First-principles data

monoclinic SSe₈ (C2) by r2SCAN+rVV10 -> bulk modulus B0 20 GPa
tetragonal NbO₁₀V₃ (P4) by r2SCAN+U -> bulk modulus B0 38 GPa
trigonal CdMgP₂Zn (P3m1) by r2SCAN+rVV10 -> bulk modulus B0 71 GPa
MgAl38SiSb40 (P-42m) by r2SCAN+rVV10 -> bulk modulus B0 56 GPa